1. NbCrP in P31m: AM05 density of states within about 0.4 eV of the Fermi level 0.851 states/eV per atom, largest spin moment on one atom 0.002 μB
2. Ga3PtAg12 in Im-3m: PBEsol density of states within about 0.4 eV of the Fermi level 0.294 states/eV per atom, energy of mixing from PtAg3 and GaAg3 in the Pm-3m structure -10.05 meV/atom
3. FeTi2O5 in Cmcm: HSE06 largest spin moment on one atom 3.550 μB
4. YRh2Sn in P4/mmm, Sb substituting for Sn, 1 in 8: PBEsol density of states within about 0.4 eV of the Fermi level 0.594 states/eV per atom